DFT results

formula, space group, functional, vanadium electric field gradient (Vzz) [×10²¹ V/m²], asymmetry parameter of the electric field gradient at V, V quadrupolar coupling magnitude [MHz], highest V NQR frequency [MHz], rhodium electric field gradient (Vzz) [×10²¹ V/m²], asymmetry parameter of the electric field gradient at Rh
Rh₂Ni₆V, C2/m, r2SCAN, 1.68, 0.15, 2.12, 0.453, -4.10, 0.09